[revTPSS] zincblende AlAs(110) slab, 22.3 Å thin film (remark: doubtful: it includes the strain energy of another functional's geometry): surface energy = 0.76 J/m²
[PBE] Ta2O5(010) slab [Pmmn, #59], 13.1 Å thin film: surface energy = 0.61 J/m²
[PET-OMat-S (machine-learned potential)] ThOs2Si2 [I4/mmm], (100) surface, 8.4 Å film: surface energy = 2.09 J/m²
[PBE] Ti2FeS4(001) slab [C2/m, #12], 10.0 Å thin film (remark: doubtful): surface energy = 1.52 J/m²
[PET-OMat-S (machine-learned potential)] C49 ZrSi2(001) slab, 7.4 Å thin film: surface energy = 1.53 J/m²
[LDA] Al2GaP3(11-20) slab [P3m1, #156], 9.6 Å thin film: surface energy = 1.07 J/m²
[WC] ZnHgCdTe3(010) slab [Imm2, #44], 9.0 Å thin film (remark: doubtful: it includes the strain energy of another functional's geometry): surface energy = 0.27 J/m²
[non-SCC DFTB (tight binding)] stishovite (SiO2) [P4_2/mnm, #136], (110) slab, 15.0 Å thin film: surface energy = 0.66 J/m²; vs expt.: SiO2 (amorphous, fused silica): mean surface energy 0.3 J/m² (approximate, solid-vapour)
[RPBE] bcc K(111) slab, 16.6 Å thin film (remark: doubtful: it includes the strain energy of another functional's geometry): surface energy = 0.12 J/m²; vs expt.: K (Im-3m): mean surface energy 0.12 J/m²
[PET-OMat-S (machine-learned potential)] Mo3W2Nb(010) slab [Cmm2, #35], 4.5 Å thin film: surface energy = 2.71 J/m²
[PET-OMat-S (machine-learned potential)] PtNi3 [C2/c], (001) surface, 3.7 Å film: surface energy = 2.12 J/m²
[PET-OMAD-S (machine-learned potential)] Hg2Cd3Se5(100) slab [I-4m2, #119], 8.7 Å thin film: surface energy = 0.26 J/m²
[SevenNet-0 (machine-learned potential)] InNi2Sb(100) slab [Pmn2_1, #31], 5.7 Å thin film: surface energy = 0.86 J/m²
[PET-OMAD-S (machine-learned potential)] LiZn [Fd-3m], (001) surface, 8.9 Å film: surface energy = 0.92 J/m²
[PBE] Sn2Ge2C(010) slab [Cm, #8], 3.9 Å thin film: surface energy = 0.36 J/m²
[PW91] GaInAsSb(11-20) slab [P3m1, #156], 4.4 Å thin film (remark: doubtful: it includes the strain energy of another functional's geometry): surface energy = 0.28 J/m²
[PBEsol] Sr3P4(010) slab [Fdd2, #43], 4.3 Å thin film: surface energy = 0.61 J/m²
[PET-OMat-S (machine-learned potential)] ZnIrHfCa(110) slab [F-43m, #216], 9.4 Å thin film: surface energy = 0.55 J/m²
[PET-OMat-S (machine-learned potential)] GaInNAs(11-20) slab [P3m1, #156], 3.7 Å thin film: surface energy = -0.08 J/m²
[RPBE] In3P2As(010) slab [Imm2, #44], 19.2 Å thin film: surface energy = 0.51 J/m²
[SevenNet-0 (machine-learned potential)] TaBaSbO6(11-20) slab [P312, #149], 8.1 Å thin film: surface energy = 0.86 J/m²
[PBE] Zn2SeTe(100) slab [Pmn2_1, #31], 6.2 Å thin film (remark: doubtful: it includes the strain energy of another functional's geometry): surface energy = 0.22 J/m²
[revPBE] Sn8CuAu(100) slab [C222, #21], 10.0 Å thin film (remark: doubtful: it includes the strain energy of another functional's geometry): surface energy = 0.51 J/m²
[PBEsol] PdPtSi2(100) slab [Pmn2_1, #31], 5.3 Å thin film (remark: doubtful: it includes the strain energy of another functional's geometry): surface energy = 1.57 J/m²
[PBEsol] SnTiO4(010) slab [Cmmm, #65], 13.3 Å thin film: surface energy = 0.79 J/m²
[PBEsol] NbTi2N3(110) slab [I4/mmm, #139], 8.6 Å thin film: surface energy = 1.42 J/m²
[PBEsol] HfZrN2 [I41/amd], (001) surface, 6.8 Å film: surface energy = 1.65 J/m²
[MACE-MPA-0 (machine-learned potential)] NbTiO4(010) slab [Cmmm, #65], 6.7 Å thin film: surface energy = 0.43 J/m²
[PBE+D3(BJ)] zincblende ZnS(110) slab, 7.6 Å thin film: surface energy = 0.67 J/m²
[r2SCAN] Te(0001) slab [P3_121, #152], 11.9 Å thin film: surface energy = 0.50 J/m²
[PET-MAD-S 1.6 (machine-learned potential)] anti-NiAs-type NbN(10-10) slab, 7.8 Å thin film: surface energy = 2.34 J/m²
[PBEsol] C40 CrSi2 [P6222], (0001) surface, 4.2 Å film (remark: doubtful: it includes the strain energy of another functional's geometry): surface energy = 2.37 J/m²